DFT results

According to DFT (PBEsol), the (110) facet of chalcopyrite ZnSiAs2 (t_film = 7.9 Å) has an electron affinity of 4.56 eV.